| Crystal | Symmetry | Theory | Average on-site plus induced spin moment μs per Pt [μ_B] |
|---|---|---|---|
| Pt2Pd3Rh | P4/mmm, no. 123 | r2SCAN meta-GGA | 0.20 |